DFT results

K3AsS4 (Pnma) by r2SCAN+rVV10 → largest Pockels coefficient 0.00 pm/V, largest n3r 0.00 pm/V, largest n3r over the permittivity along the field 0.00 pm/V
tungsten molybdenum telluride (WMoTe₄) (Cmm2, orthorhombic) by r2SCAN and r2SCAN+rVV10 → largest Pockels coefficient 0.69 pm/V, largest n3r 18.9 pm/V, largest n3r over the permittivity along the field 1.59 pm/V
CuBe2GaTe4 (I-42m) by r2SCAN and r2SCAN+rVV10 → largest Pockels coefficient 2.32 pm/V, largest n3r 59.3 pm/V, largest n3r over the permittivity along the field 5.79 pm/V
Cu6TaNbS8 (P-4m2) by r²SCAN → largest Pockels coefficient 0.80 pm/V, largest n3r 11.7 pm/V, largest n3r over the permittivity along the field 1.87 pm/V